Calculated properties

vacant O site near the boundary between Al2O3 and GaN(0001), Ga-face (0001) GaN against a-Al2O3, interface 1, 0.8 Å into the amorphous side, local environment 2 Al + 1 Ga | hybrid DFT (HSE06) (remark: one site in one model) | integrated spin density in charge state +1: 1 Bohr magnetons | smallest Al-Al interatomic distance across the vacant site (charge state +1): 3.10 angstrom | Hirshfeld spin on the main spin-bearing atom, Ga, q = +1: 0.41 Bohr magnetons
product complex of the gas-phase silylation Ru(acac)2(CO)2 + Si2H6 → Ru(SiH3)(acac)(CO)2 + SiH3OC(CH3)(CHC(CH3)(O)), singlet; acac: acetylacetonate | ωB97X-D3(BJ) | ruthenium–oxygen distance for the bond that the reaction cleaves: 2.17 angstrom | bond order (Mayer) of the Ru–O bond broken on going from reactants to products: 0.22 | length of the Si-Si bond cleaved in the reaction: 3.93 angstrom | Mayer index for the Si–Si bond that undergoes scission: 0.00 | Ru–Si separation for the bond created by the reaction: 2.36 angstrom | Mayer bond order of the new Ru–Si bond made by the reaction: 0.98
amorphous SiO2 with 4.1 OH per nm², tricarbonyl(trimethylenemethane)ruthenium adsorbed on a full inhibitor layer of CF3COOH (bound by CF3COOH + OH* → C2O2F3* + H2O; 3.4 per nm²), 1.45 nm² cell | optB88-vdW//r2SCAN+rVV10 (remark: not checked against measurements; one patch of a glass that a learned potential made; the slab has a lower form) | ΔE_ads for the molecularly adsorbed state (negative = stable): -0.77 eV
LuIrGe (lutetium iridium germanide) in Pnma, DFT-r2SCAN optimised structure, b0 < a0 < c0 | hybrid DFT (HSE06) | ballistic conductance per unit area across the (001) plane: 0.147 ×10¹⁵ S/m² | ballistic conductance per unit area across the (100) plane: 0.123 ×10¹⁵ S/m² | ballistic conductance per unit area across the (010) plane: 0.158 ×10¹⁵ S/m² | ballistic conductance per unit area across the (110) plane: 0.148 ×10¹⁵ S/m² | ballistic conductance per unit area across the (101) plane: 0.143 ×10¹⁵ S/m² | ballistic conductance per unit area across the (011) plane: 0.166 ×10¹⁵ S/m²